Task: estimate the DFT (r2SCAN) result for hexagonal SiSn (P6_3mc, #186).
Answer: polycrystalline longitudinal sound velocity 5.169 km s⁻¹, vt (polycrystal) 3.073 km s⁻¹ and Debye temperature from elastic constants 337.0 K